First-principles data

| Formula | Symmetry | Functional | Heat of formation [eV/atom] |
|---|---|---|---|
| trigonal Hf1 N3 Zr2 | P-3m1 | GGA-PBEsol | -1.94 |
| tetragonal Al2 Ba1 O6 Sn1 | I-42m | GGA-PBEsol | -2.41 |